Simulation summary

[r2SCAN] Sc11Mg9Ag4 [Cmmm]: density of electronic states at εF = 0.84 per eV per atom
[r2SCAN] Mg2CuAu9 [P4/mmm]: density of electronic states at εF = 0.29 per eV per atom